[r²SCAN with semicore states] a-InGaO (In:Ga = 2:1), In atom (bonded to 6 O at 2.11 to 2.29 Å), defect-free, melt-quenched sample 6 (remark: such values missed their lab check, which had only other elements; a learned potential made the glass): C_Q (e²qQ/h) of ¹¹⁵In = -224 MHz
[RPBE//rev-vdW-DF2] the reaction AlH2(N(CH3)3)* → AlH(N(CH3)3)* + H* on Al-terminated D023-ZrAl3(110) (remark: this method puts whole depositions too far uphill): reaction energy relative to isolated adsorbed species, without coadsorbate interactions = 0.14 eV
[BEEF-vdW on rev-vdW-DF2 geometries] (001) face of bare monoclinic HfO2, ordered monolayer of the carboxylic acid C12H25NO2 (R-COOH → RCOO* + H*, R = 11-aminoundecyl, H* on a surface anion), areal density 3.79 nm⁻², 1-molecule supercell (remark: this kind of calculation missed its lab check; such changes were mostly too negative; the surface may rebuild to a lower form; includes a rearrangement of the surface): work function change upon coating (vacuum level shift, no band bending) = -2.69 eV
[harmonic transition-state theory on r²SCAN+rVV10//rev-vdW-DF2] reaction Al(CH3CH(CH2)CH3)Cl2* → AlCl2* + CH3CH(CH2)CH3* on Al/Cu-terminated η2-CuAl(001) (axes b < c < a) (remark: the same calculation in rev-vdW-DF2 missed its lab check on barriers): 200 °C forward rate constant, log10(k/s⁻¹) = 5.8, 300 °C forward rate constant, log10(k/s⁻¹) = 7.0, 400 °C forward rate constant, log10(k/s⁻¹) = 7.9, common logarithm of the rate constant of the back reaction in s⁻¹ per site, at 300 °C and unit coverages = 10.0, log10 γ at 300 °C, γ = reaction probability per gas-surface collision = 0.0
[PW6B95-D3(BJ)//ωB97X-D3(BJ)] the gas-phase abstraction SiH2Cl2 + F → SiHCl2 + HF: H(products) − H(reactants) at 298 K = -183.1 kJ/mol
[HSE06 on r²SCAN geometries] a-GaZnO (Ga:Zn = 2:1), Ga atom (bonded to 5 O; 3.26 Å from the defect) at interstitial H (charge -1; as H on metal; nearest metals Ga at 1.5 Å, Zn at 2.4 Å, Ga at 2.5 Å, Ga at 2.9 Å and Ga at 3.3 Å) (remark: such values missed their lab check; a learned potential made the glass; usually not the lowest form at this charge): C_Q(⁷¹Ga) = 19.3 MHz
[rev-vdW-DF2] CH2NH2/Mo5Si3(110) (Si-terminated): minimum adsorbate–surface C–Mo distance = 2.22 angstrom, minimum adsorbate–surface N–Mo distance = 2.22 angstrom, intramolecular C–H bond length of the adsorbed species = 1.10 angstrom, intramolecular C–N bond length of the adsorbed species = 1.48 angstrom, intramolecular N–H bond length of the adsorbed species = 1.02 angstrom
[HSE06 on r²SCAN geometries] GaP in F-43m, interstitial Li at the P core of the 30° Shockley partial, Burgers vector 1/6⟨112⟩, line along ⟨110⟩, glide plane (111), core structure: glide set, with its core atoms paired along the line, one defect per 15.4 Å of line (remark: the same calculation in r2SCAN missed its lab check in Si; includes the potential of a charged line, which depends on the cell): binding energy to the dislocation (positive = attractive) at a Fermi level 0.36 eV above the VBM = -0.05 eV, binding energy to the dislocation (positive = attractive) at a Fermi level 1.34 eV above the VBM = 1.13 eV
[optB88-vdW on rev-vdW-DF2 geometries] uncoated NiAl(110) substrate, ordered monolayer of C6H6O (R-OH → RO* + ½ H2, R = phenyl), areal density 3.46 nm⁻², 2-molecule supercell (remark: not checked against measurements; noisy by about 0.05 eV): bare-substrate work function = 4.88 eV
[r²SCAN+rVV10] metal-ferroelectric-metal stack of (111)-oriented Pca2_1 Hf0.5Zr0.5O2 and Pt(111) electrodes at zero bias, 6 cation planes thick, ordered alloy, fcc Pt strained to fit the film, abrupt single-domain model, polarization counted from cubic fluorite, with La in place of all the outermost cations and 1/2 O removed for each outermost cation at its top interface, polarized toward the top interface (remark: the same calculation in HSE06 missed its lab check; an electrode reconstructed): electron injection barrier at the electrode from which the polarization points away = 2.43 eV, electron Schottky barrier height with polarization pointing toward the interface = 2.97 eV, depth of the valence-band maximum below the electrode Fermi level (P away from the interface) = 2.12 eV, hole barrier height for polarization directed toward the interface = 1.58 eV
[ωB97M-V/SMD//B3LYP-D4] scission of the hafnium–oxygen bond of Hf(OH)3-OY(OH)2(H2O), a cluster model of doped or mixed HfO2, by HF in water, pathway with the entering group first bound to the metal, at 1 M etchant with 3 more explicit waters (remark: this method missed its lab check; a structure keeps a stray imaginary mode; includes the metal's uptake of water; the metal may hold too few waters; forms with a further bridge, which can be much lower, were left out): Gibbs free energy change from the separated reactants to the bond-intact intermediate bearing a new non-water ligand on the metal center at 25 °C = -162.1 kJ/mol
[r2SCAN meta-GGA] amorphous InGaZnO4 cooled from the melt at 270 K/ps, Zn atom (neighbours O at 1.80, 1.92 and 2.01 Å; nearest metal Ga at 3.08 Å; 2.19 Å from the defect) at an O vacancy with one H 3.7 Å away (charge 0; as H on metal; the missing O was bonded to 2 In and 1 Ga; the metals nearest to the vacant site are In at 2.0 Å, Zn at 2.2 Å, Zn at 2.6 Å, Zn at 2.7 Å and Ga at 2.9 Å) (remark: not checked against measurements; a learned potential made the glass; it may ionize in a larger cell; the isotropic part lacks core polarization): Fermi contact term a_iso for ⁶⁷Zn = -2.5 MHz, principal ⁶⁷Zn HFCC (smallest in magnitude) = 0.8 MHz, ⁶⁷Zn hyperfine tensor eigenvalue of second-largest magnitude = -3.1 MHz, principal value of A(⁶⁷Zn) with the largest magnitude = -5.1 MHz
[PBE0-D3(BJ)//ωB97X-D3(BJ)] homogeneous gas reaction in which TiF4 and BBr3 swap ligands to yield TiBrF3 and BBr2F (remark: not checked against measurements): H(products) − H(reactants) at 298 K = -38.9 kJ/mol
[HSE06 at r²SCAN's lattice] HfSiO4 in I41/amd, Al on Si's site next to Ti on Hf's site, charge -1, Cs symmetry, local vibrational mode: the 2nd highest of 2, in a phonon gap (remark: its lab check passed, but had no case like this): harmonic wavenumber = 770 1/cm
[DFT (PBEsol)] α-cristobalite SiO2(101) with 4.9 single silanols per nm², band of the scissor of CH2 bonded to two C (one mode per cell) at the reacting site before the step O-Ru(EtCp)* + N2H4 → O-Ru(NHNH2)* + EtCpH (earlier: Ru(EtCp)(dmpd) binds at O-H and loses dmpd as Hdmpd; dmpd = 2,4-dimethylpentadienyl), 1.6 nm² cell (remark: not checked against measurements; another conformer than in r2SCAN+rVV10): out-of-plane IR intensity per cell = 0.6 km/mol
[LAK on r²SCAN geometries] amorphous In-Ga-Zn oxide (In:Ga:Zn = 5:1:6), O atom (bonded to 2 In and 2 Zn; 3.62 Å from the defect) at two interstitial H from a split H2 (charge 0; as one H on metal and a hydroxyl; the metals nearest to either H are Zn at 1.7 Å, Zn at 1.8 Å, In at 2.7 Å, Zn at 2.7 Å and Zn at 2.7 Å) (remark: such values missed their lab check; a learned potential made the glass): ¹⁷O quadrupole coupling C_Q (eQV_zz/h) = -1.88 MHz
[DFT (PBEsol)] C-type Y2O3, Ni diffusing interstitially, path: the lowest for long-range travel, charge 0 (remark: not checked against measurements): migration energy = 1.56 eV, volume of migration, defined as +∂Em/∂p = -3.5 Å³, dE_m/dε for in-plane biaxial strain, (001) plane (ε > 0 in tension, min. over orientations) = -11 meV/%, biaxial strain sensitivity of the activation energy for migration, (001) plane, tension positive, signed maximum over orientations = 59 meV/%, (∂Em/∂ε)_min over orientations, uniaxial stress along [110], tension positive = -24 meV/%, maximum strain derivative of the migration barrier over orientations, uniaxial stress along [110] (tensile strain positive) = 62 meV/%
[r²SCAN ΔSCF] 4H-SiC in P63mc, Al on Si's site next to interstitial C, 4H polytype, charge +3, on the Si site with 4 C at 1.88 to 1.89 Å, atom: Si with 3 C at 1.81 to 1.86 Å, 2.7 Å from the defect (remark: such values missed their lab check; the frozen core may make Si's shifts 10 to 20% too large): ΔEB(Si 2p) relative to the same site in the perfect lattice = 1.98 eV, Si 2p BE shift referenced to the mean over Si sites in the pristine host = 2.00 eV, Si 2p BE shift due to initial-state effects, relative to the same lattice site in the pristine bulk = 2.15 eV, final-state contribution to the Si 2p core-level shift relative to the same site in the perfect crystal = -0.17 eV
[r²SCAN + defect scattering theory] Al5W in P6_322, #182, vacancy–O defect pair (V_Al–O_i), vacancy on the 2d Al site, in a hole beside the vacant site (remark: not checked against measurements; only the initial slope, as a whole at.% may add far less; probably only metastable against splitting into two defects): isotropic average of the dilute-limit defect resistivity per at.% = 51.3 μΩ cm per at.%, specific residual resistivity along the a axis (dilute limit) = 41.2 μΩ cm per at.%, Δρ0,c per at.% in the dilute limit = 71.5 μΩ cm per at.%
[HSE06-D3(BJ)//r²SCAN+rVV10] H/GaN(0001), with the reaction site excluded from the H coverage, reaction H2O(g) + CH3* → OH* + CH4(g) (exchange with a surface group; the molecule's H atom bonds to the surface group's C atom, and the rest of the molecule stays on the surface) at a surface Ga atom, H on 3 of every 4 surface atoms, including a neighbouring Ga, 1.05 nm² slab cell (remark: not checked against measurements): adsorption energy of the reactant before it reacts (negative values mean binding) = -1.33 eV, energy of reaction between isolated reactants and isolated products = -0.48 eV, reaction energy from separated reactants to adsorbed products, before desorption = -0.87 eV, desorption energy of the gas-phase product = 0.39 eV
[r2SCAN meta-GGA] Mg substituting for Si at the (131) twin boundary in C54 TiSi2, substituting for Si 0.4 Å from the boundary plane, one solute atom per 0.73 nm², with a the shortest axis and c the longest (remark: not checked against measurements): solute segregation energy, referenced to a substitutional site in bulk TiSi2 (negative values favour segregation) = -0.42 eV
[r²SCAN on HSE06 geometries] monoclinic ZrO2, Mg–Hf defect pair (Mg_Zr–Hf_Zr), charge -1, spin 1/2, about C1 symmetry, nucleus: O with 1 Hf at 2.05 Å and 2 Zr at 2.08 to 2.21 Å, 2.68 Å from the atom with the most spin (remark: this charge is never the stable one): spin density integrated over the atom's Voronoi cell = 0.071 electrons
[HISS] alpha-Al2O3 in R-3c, #167, vacancy–N defect pair (V_O–N_O), total spin moment of 0 μB in the +3 charge state and 1 μB in the +2 charge state, with a metastable structure in the +3 charge state (remark: a lower electronic state was found; such values missed their lab check): reorganisation energy λ for q = +3, starting at the q = +2 equilibrium geometry = 2.52 eV, reorganisation energy λ for q = +2, starting at the q = +3 equilibrium geometry = 4.81 eV
[r2SCAN meta-GGA] a-GaZnO (Ga:Zn = 5:1), O atom (bonded to 3 Ga; 3.24 Å from the defect) at interstitial H (charge -1; as a hydroxyl; nearest metals Ga at 2.4 Å, Ga at 2.5 Å, Ga at 2.5 Å, Ga at 2.7 Å and Ga at 2.9 Å) (remark: not checked against measurements; a learned potential made the glass; metals trap two of the electrons; includes a lasting rearrangement of the glass; without the cell's charged background, about 0.2 eV higher per unit of positive charge; with the core hole its sign may differ): O 1s binding energy shift in the initial-state approximation, relative to the O mean in the pristine film = 0.09 eV, initial-state ΔBE(O 1s) vs. the same atom without the defect = 0.23 eV